Calculations on the trigonal Ge₂Sb₂Te₅(0001)/trigonal PtS₂(0001) interface with r2SCAN+rVV10 yield an interface separation energy of 0.29 J/m², a shortest interatomic distance across the interface of 3.45 Å and an interface dipole potential step ΔV of -0.69 eV.
Calculations on the cubic LaPb₃(110)/B3 BeTe(110) interface with r2SCAN+rVV10 (remark: this method failed a lab check: work of separation) yield an interface separation energy of 0.60 J/m².
With r2SCAN+rVV10, we obtain for the ReB₂(112̄0) (rhenium diboride structure)–Pt(111) interface a work of interfacial separation per unit area of 4.99 J/m², a W_adh (upper limit 2 × metal surface energy) of 4.20 J/m², a Young's contact angle of 0 degrees and an interface spacing of 1.85 Å.
With r2SCAN+rVV10, we obtain for the hexagonal Zr₅Si₃(101̄1)/orthorhombic WP₂(021) interface an interface separation energy of 3.74 J/m², a shortest interatomic distance across the interface of 2.23 Å and a work function of Zr₅Si₃ minus that of WP₂ of -2.17 eV.
Calculations on the cubic TiRu(110)/M'-type GdTaO₄(010) interface with r2SCAN+rVV10 (remark: this method failed a lab check: work of separation) yield an interface separation energy of 1.82 J/m².
With r2SCAN+rVV10, we obtain for F-43m InSb(110) on F-43m TiCoSb(110) an interface separation energy of 1.44 J/m², a shortest interatomic distance across the interface of 2.42 Å and an interface dipole potential step ΔV of 0.03 eV.
Calculations on the C49 ZrSi₂(001)/SiC(110) (F4̄3m) interface with r2SCAN+rVV10 (remark: this method failed a lab check: work of separation) yield an interface separation energy of 2.65 J/m².
Calculations on the body-centered cubic W(110)/cubic YMg(110) interface with r2SCAN+rVV10 yield an interface separation energy of 3.22 J/m², a shortest interatomic distance across the interface of 2.81 Å and a work function of W minus that of YMg of 1.29 eV.
With r2SCAN+rVV10, we obtain for the face-centered cubic Rh(100)/GdFeO3-type SrRuO₃(010) interface an interface separation energy of 3.30 J/m², a shortest interatomic distance across the interface of 1.94 Å and a work function of Rh minus that of SrRuO₃ of 0.40 eV.
With r2SCAN+rVV10, we obtain for the rutile-type RuO₂(101)/hexagonal Zn(0001) interface an interface separation energy of 1.36 J/m², a shortest interatomic distance across the interface of 1.98 Å and a work function of RuO₂ minus that of Zn of 1.03 eV.
Calculations on the WO₂(111) (tugarinovite structure)–Mo(110) interface with r2SCAN+rVV10 yield a work of interfacial separation per unit area of 2.64 J/m², a W_adh (upper limit 2 × metal surface energy) of 2.64 J/m², a Young's contact angle of 103 degrees and an interface spacing of 1.60 Å.
Calculations on the LaOBr(001) (matlockite structure)–Pd(111) interface with r2SCAN+rVV10 (remark: this method failed a lab check: a work of adhesion's change between two substrates) yield a work of interfacial separation per unit area of 0.71 J/m², a W_adh (upper limit 2 × metal surface energy) of 0.71 J/m² and a Young's contact angle of 129 degrees.
Calculations on the cubic K₂SnCl₆(111)/hexagonal InGaO₃(0001) interface with r2SCAN+rVV10 yield an interface separation energy of 0.28 J/m², a shortest interatomic distance across the interface of 2.90 Å and an interface dipole potential step ΔV of -0.57 eV.
Calculations on the trigonal Ag₂BaS₂(0001)/cubic SrTiO₃(110) interface with r2SCAN+rVV10 yield an interface separation energy of 0.62 J/m², a shortest interatomic distance across the interface of 2.27 Å and an interface dipole potential step ΔV of 0.18 eV.
With r2SCAN+rVV10, we obtain for the hexagonal Ru(0001)/CsCl-type VTc(111) interface an interface separation energy of 5.17 J/m², a shortest interatomic distance across the interface of 2.25 Å and a work function of Ru minus that of VTc of 1.03 eV.
With r2SCAN+rVV10, we obtain for the body-centered cubic Ta(100)/tetragonal Ni₂B(101) interface an interface separation energy of 5.39 J/m², a shortest interatomic distance across the interface of 2.25 Å and a work function of Ta minus that of Ni₂B of -0.95 eV.
With r2SCAN+rVV10, we obtain for the monoclinic Nb₆C₅(021)/TaN(101̄0) (P6̄m2) interface an interface separation energy of 2.38 J/m², a shortest interatomic distance across the interface of 2.02 Å and a work function of Nb₆C₅ minus that of TaN of -2.11 eV.
Calculations on the hexagonal Co(0001)/NaCl-type InTe(111) interface with r2SCAN+rVV10 yield an interface separation energy of 1.85 J/m², a shortest interatomic distance across the interface of 2.67 Å and a work function of Co minus that of InTe of 0.85 eV.
With r2SCAN+rVV10, we obtain for two-layer Ni₂SbTe₂ (remark: this method failed a lab check: work of separation) a separation work of 0.428 J/m².
With r2SCAN+rVV10, we obtain for P-6m2 MoP(10-10) on P-3m1 CaCd2As2(0001) (remark: this method failed a lab check: work of separation) an interface separation energy of 0.98 J/m².
With r2SCAN+rVV10, we obtain for the rhombohedral PdCoO₂(0001)/orthorhombic perovskite YScO₃(110) interface (remark: this method failed a lab check: work of separation) an interface separation energy of 1.95 J/m².
Calculations on P63/mmc Ti(0001) on Pm-3m PrHg(110) with r2SCAN+rVV10 yield an interface separation energy of 2.74 J/m², a shortest interatomic distance across the interface of 2.76 Å and a work function of Ti minus that of PrHg of 1.22 eV.
Calculations on the rhombohedral NiS(112̄0)/tetragonal Ta₂Se(001) interface with r2SCAN+rVV10 yield an interface separation energy of 0.51 J/m², a shortest interatomic distance across the interface of 2.98 Å and a work function of NiS minus that of Ta₂Se of 2.00 eV.
Calculations on I4/mmm TiAl3(112) on Fm-3m Cu(110) with r2SCAN+rVV10 yield an interface separation energy of 3.30 J/m², a shortest interatomic distance across the interface of 2.36 Å and a work function of TiAl₃ minus that of Cu of -0.31 eV.